First-principles data

* Mo (110), bare, reaction Mo(CO)6 → Mo(CO)5* + CO* at a full inhibitor layer of 1,2,4-triazole (bound by triazole → C2H3N3*; 2.6 per nm²), supercell area 1.54 nm², p_gas = 10 Pa: transition-state theory on optB88-vdW//r2SCAN+rVV10 (remark: not checked against measurements; from a constrained structure, not a true saddle; the inhibitors move aside, over an unknown barrier; the top may be a constrained point on the way into the layer; with estimated vibrations) activation energy of the reaction from the adsorbed state, from the local Arrhenius slope at 250 °C 0.21 eV, log10[k(250 °C)/s⁻¹] for the adsorbed precursor state reacting 8.8, log10 of the fraction of impinging molecules that react at 250 °C -2.9
* InGaZnO4 (amorphous), O atom (bonded to 4 Zn; 3.91 Å from the defect) at interstitial H (charge -1; as a hydroxyl; nearest metals Ga at 2.4 Å, Zn at 2.6 Å, In at 2.8 Å, Ga at 3.1 Å and Zn at 3.3 Å): LAK on r2SCAN geometries (remark: such values missed their lab check; a learned potential made the glass; metals trap two of the electrons, and in HSE06 such forms are almost never as stable as charge +1; includes a lasting rearrangement of the glass) nuclear quadrupole coupling constant C_Q of ¹⁷O -1.67 MHz
* 4H-silicon carbide, substitutional mercury impurity at the silicon site, Si(h) site, total magnetization 3 μ_B (q = +1) and 2 μ_B (q = 0): DD-r2SCAN (remark: such barriers missed their lab check, and real ones can be far lower) classical hole-capture energy barrier from the crossing of the configuration-coordinate curves, initial charge 0 0.21 eV, Marcus barrier for hole capture in charge state 0 0.17 eV
* electron-attachment-induced fragmentation of vapor-phase AuCl(PH3) into Au(PH3)⁻ and neutral Cl: ωB97M-V//ωB97X-D3(BJ) (remark: not checked against measurements) minimum energy thermochemically required for the reaction at 0 K 3.15 eV
* aminated monoclinic HfO2(001), with 3.8 bridging NH2 and 3.8 bridging OH per nm², etch step *Hf + *OH + HCl(g) + H2O(g) → *Hf-Cl + H2O(g) + H2O(g) (HCl turning OH into H2O, with H2O as the proton's relay), 1.06 nm² cell: r2SCAN+rVV10 (remark: not checked against measurements; other bonds change too; the surface is metastable, as it has a lower form) reaction energy at infinite separation of both reactants and products 0.80 eV, energy of reaction from the isolated reactants to the adsorbed products, without desorption -1.91 eV, energy required to desorb both product molecules into the gas phase 2.71 eV
* scandium trialuminide (Al3Sc) (Pm-3m), substitutional copper impurity at the aluminum site: PBEsol on r2SCAN geometries (remark: not checked against measurements) heat of solution of copper (references: bulk Cu and bulk Al) 0.08 eV
* O vacancy with added 2 H near the interface of SiO2 on the polar faces of 4H-SiC, in a-SiO2 0.9 Å from interface 1, the Si-face 4H-SiC(0001)/a-SiO2 interface: DFT (r2SCAN) (remark: one site in one model; the passivant doesn't stay bonded at the defect; the same calculation in HSE06 missed its lab check) thermodynamic transition level ε(+2/0) relative to the 4H-SiC valence band maximum 0.66 eV
* reaction Ti(CH3CH(CH3)O)4(NH3)* → Ti(CH3CH(CH3)O)3(NH3)* + CH3CH(CH3)O* on N/Ti-terminated TiN(100): rev-vdW-DF2 breaking Ti-O bond distance at the TS 3.65 Å, TS imaginary mode frequency with a frozen slab (absolute value) 49 1/cm, net Bader charge of the adsorbate at the transition state -0.88 e, zero-point vibrational energy correction to the forward reaction barrier -0.07 eV
* single Ga atom inserted into an amorphous SiCN:H network with 39 at.% H, Fermi energy at midgap: DFT (r2SCAN) (remark: not checked against measurements; the glass is a bond-switching model) most stable charge state 1 e
* the Mo adatom on Al/Mo-terminated A15 Mo3Al(100), ideal cut, lowest-energy termination: DFT (r2SCAN) (remark: not checked against measurements; may include the magnetism of the slab's underside; uses lower magnetic states in which it wasn't relaxed; this ideal face wouldn't be stable in equilibrium) effective formation energy for the stoichiometric composition of the bulk at 300 °C, relative to that bulk 0.65 eV
* bare Ir(111), Cl atom (bonded to 3 Ir of the surface) of reacted GeCl4 (split into Cl3Ge (on Ir) and Cl (on Ir)), coverage 0.98 per nm²: RPBE ΔSCF on r2SCAN+rVV10 geometries (remark: its lab check passed, but had no case like this; other products may be lower) Cl 2p3/2 BE (vs. E_F, one-point calibration to experiment) 198.84 eV
* a free-standing (001) film of 6 cation layers cut from tetragonal (P42/nmc) ZrO2, indexed on a 3.6 × 3.6 × 5.2 Å cell, with 2 NH3 taken up on each face per 26 Å² cell: r2SCAN+rVV10 (remark: not checked against measurements; it may have no barrier to the lower form; sensitive to the arrangement of H; only metastable) absolute difference in E_vac between the top and bottom surfaces 0.00 eV, ionisation energy change ΔIE from the bare film (bulk band-edge reference, two-face average) -3.62 eV
* the reaction Si(CH3)2(OH)* → Si(CH3)(OH)* + CH3* on Ru(0001): harmonic transition-state theory on rev-vdW-DF2 (remark: this method missed its lab check on barriers) log10(k_f/s⁻¹) at 200 °C 10.0, log10(k_f/s⁻¹) at 300 °C 10.5, log10(k_f/s⁻¹) at 400 °C 10.8, log10 of the reverse rate coefficient in s⁻¹ per surface site at 300 °C, for unit coverages of the reacting species 6.3
* Si(100)-(2×1), with one H on each dimer atom, etch step (*Si)SiF3 → *SiF + SiF2(g) (SiF2 leaving; once the site has reacted with 2 HF), 1.18 nm² cell: r2SCAN+rVV10 interatomic Si-F distance in the activated complex (bond made by the reaction) 1.92 Å, interatomic Si-F distance in the activated complex (bond cleaved by the reaction) 1.84 Å, r‡(Si-Si), bond cleaved in the reaction 2.61 Å, lower bound on the imaginary frequency of the transition state 197 1/cm
* isolated F⁰–Ta⁰ atom pair, lowest unrestricted SCF solution located: scalar-relativistic ωB97M-V (remark: unlike r2SCAN's) number of unpaired electrons (n_α − n_β) at r = 0.9 Å 2, number of unpaired electrons (n_α − n_β) at r = 1 Å 2, number of unpaired electrons (n_α − n_β) at r = 1.1 Å 2, number of unpaired electrons (n_α − n_β) at r = 1.2 Å 2, number of unpaired electrons (n_α − n_β) at r = 1.3 Å 2, number of unpaired electrons (n_α − n_β) at r = 1.4 Å 2
* one Zn adatom on free-standing monolayer 1H-MoS2 with one Mo replaced by Re: r2SCAN+rVV10 (remark: this method missed its lab check) binding energy at the most stable site, relative to the free atom (positive = bound) 0.18 eV, transition-state energy for penetration relative to the free atom 3.88 eV, energy at the most stable site relative to bulk Zn 1.51 eV, energy relative to bulk Zn at the transition state for passing through 5.56 eV, ΔE at the most stable site, relative to an adatom on the defect-free sheet 0.01 eV, energy difference between the penetration transition state and an adatom on the pristine sheet, positive if the transition state is higher 4.07 eV
* the gas-phase dissociative ionization e⁻ + RuClBr3 → RuBr3 + Cl⁺ + 2 e⁻: CCSD(T)//ωB97X-D3(BJ) (remark: not checked against measurements; some of this molecule's thresholds have a large triples correction) minimum energy thermochemically required for the reaction at 0 K 15.40 eV
* freestanding monolayer 2H-MoTe2 with NO at the Te site: rev-vdW-DF2 (remark: such values missed their lab check) donor level (+/0) above E_v 0.12 eV, donor level (+/0) below E_c 0.98 eV, ε(+1/0) vs. vacuum -4.96 eV, acceptor level (0/−) above E_v 0.71 eV, acceptor level (0/−) below E_c 0.40 eV, ε(0/-1) vs. vacuum -4.37 eV
* gaseous Ru(thd)2, thd: 2,2,6,6-tetramethyl-3,5-heptanedionato: r2SCAN-D4//PBE0-D3(BJ) relative energy of the singlet state with respect to the triplet 78.6 kJ mol⁻¹
* amorphous In-Ga-Zn oxide (In:Ga:Zn = 1:1:2), O atom (bonded to 2 Ga and 1 Zn; 2.77 Å from the defect) at interstitial H (charge -1; as H on metal; nearest metals Zn at 1.7 Å, In at 1.9 Å, Zn at 2.7 Å, Ga at 2.9 Å and Zn at 3.4 Å): HSE06 on r2SCAN geometries (remark: such values missed their lab check; a learned potential made the glass; usually not the lowest form at this charge; includes a lasting rearrangement of the glass) nuclear quadrupole coupling constant C_Q of ¹⁷O 5.95 MHz
* amorphous InGaZnO_x (In/Ga/Zn molar ratio 1/3/6), Zn atom (bonded to 4 O; to 5 O without the defect; 2.01 Å from the defect) at an O vacancy holding one H (charge -1; as H on metal; the missing O was bonded to 1 Ga and 3 Zn; nearest metals Ga at 1.7 Å, Zn at 2.0 Å, Zn at 2.7 Å, Zn at 3.1 Å and Zn at 3.2 Å): DFT (r2SCAN) (remark: not checked against measurements; a learned potential made the glass; it may ionize in a larger cell; metals trap two of the electrons, and in HSE06 such forms are almost never as stable as charge +1; without the cell's charged background, about 0.2 eV higher per unit of positive charge; with the core hole its sign may differ) Zn 1s binding energy shift without final-state effects, relative to the Zn average in the defect-free film 0.55 eV, initial-state Zn 1s core-level shift (CLS) from the same atom's binding energy in the pristine structure 0.16 eV
* Si0.5Ge0.5(100)-(2×1), with one H on each dimer atom, band of the symmetric Mo-O stretch of O bonded to Mo (one mode per cell) at the reacting site after the step Si-H* + MoO2Cl2 → Si-MoO2Cl* + HCl, 1.2 nm² cell: rev-vdW-DF2 (remark: one random arrangement of the alloy; the product may have lower forms) mean length of the bonds involved in the stretch 1.699 Å
* alpha-Al2O3 (R-3c), Fe on Al's site, net spin 5 μB at charge 0 and 4 μB at charge -1: hybrid DFT (HSE06) (remark: such values missed their lab check) free-to-bound emission linewidth at 0 K (electron capture in charge state 0) 0.73 eV, free-to-bound emission linewidth at 0 K (hole capture in charge state -1) 0.73 eV
* initially bare Ni(100), after adsorbing 16.7 H per nm², reaction 1/2 H2(g) → H(surface), 0.96 nm² cell: rev-vdW-DF2//r2SCAN+rVV10 (remark: r2SCAN+rVV10 missed its lab check; its electronic state is in doubt) avg. reaction energy, zero to current coverage -0.53 eV, mean differential reaction energy over the coverage step from 12.5 per nm² to this coverage -0.54 eV
* amorphous SiO2 with a surface OH concentration of 4.1 × 10¹⁴ cm⁻², etch step (*O)SiF3 + HF(g) + H2O(g) → *OH + H2O(g) + SiF4(g) (HF breaking the last Si-O back bond, with H2O as the proton's relay; once the site has reacted with 1 HF), Si site with initial d(Si–F) = 1.56, 1.57, 1.57 Å and d(Si–O) = 1.59 Å, 1.45 nm² supercell: r2SCAN+rVV10 (remark: this method missed its lab check on barriers; a barrierless path may exist; one patch of a glass that a learned potential made; one site of one small amorphous model; the surface is metastable, as it has a lower form) activation energy from the adsorbed state 0.34 eV, ΔE_TS (relative to the separated reactants) -1.05 eV, E_TS − E_intermediate for the reverse step 0.20 eV, overall barrier including desorption (largest rise from any state to a later one) 1.27 eV
* pristine p(2×2)-reconstructed Ge(100) with buckled dimers, surface Ge atom (bonded to 4 Ge; 1.6 Å below the surface's top heavy atom; one of 8 alike): r2SCAN ΔSCF on r2SCAN+rVV10 geometries (remark: a 3p hole stands in for the 3d one) Ge 3d5/2 core ionization energy (vacuum-level reference, calibrated using one measured peak) 33.65 eV, Ge 3d5/2 CLS relative to the substrate component -0.15 eV, initial-state term of ΔE_B(Ge 3d5/2) relative to the substrate line -0.11 eV, screening component of the substrate-referenced germanium 3d5/2 binding-energy shift -0.04 eV
* the aqueous conversion of [Ni(C3H3O4)(H2O)4]⁺ (octahedral, triplet, ligand bound by 2 carboxyl O, protonated at carboxyl O) to [Ni(C3H3O4)(H2O)5]⁺ (octahedral, triplet, ligand bound by 1 carboxyl O, protonated at carboxyl O), balanced by liquid water; ligand, in any protonation state: malonate: ωB97M-V/SMD//B3LYP-D4 with 12 explicit outer waters and a learned potential's vibrations (remark: not checked against measurements; unsure by about 10 kJ/mol) ΔG°(25 °C) 9.0 kJ mol⁻¹
* ethylenediamine-assisted reaction GeH2(SiH3)-SiH3 + H2O (aq, Ge-Si cleavage, SiGe cluster model), adduct-free direct pathway, 1 M etchant, 3 added explicit waters: r2SCAN-D4/SMD//B3LYP-D4 (remark: this method missed its lab check; no saddle was found, so a constrained structure stands in for it) ΔG‡ of the first step (concerted Ge–O formation and Ge–Si cleavage) measured from the separated reactants at 25 °C 143.8 kJ mol⁻¹
* beta-silicon nitride, substitutional phosphorus impurity at the nitrogen site, charge 0, C1 but nearly Cs symmetry, atom: the defect's P, with 3 Si as neighbours: PBEsol at r2SCAN's lattice highest local vibrational mode (LVM) frequency with only this atom allowed to move 542 1/cm
* the gas-phase dissociation InMe(tBu) → In(tBu) + CH3: PBE0-D3(BJ)//ωB97X-D3(BJ) (remark: not checked against measurements) bond dissociation energy D_0 1.19 eV
* HF adsorbed on bare Nb(110), coverage 0.81 per nm², intact: rev-vdW-DF2 (remark: the same calculation in r2SCAN+rVV10 missed its lab check; at best metastable, as a reacted form is lower in r2SCAN+rVV10) adsorption energy (negative if bound) -0.33 eV
* gaseous NiBr2, name: nickel dibromide: ωB97M-V//ωB97X-D3(BJ) (remark: not checked against measurements; not a one-electron transition, so may not be a spectrum's first strong band) vertical EA 3.08 eV, vertical detachment energy (VDE) of the anion 3.25 eV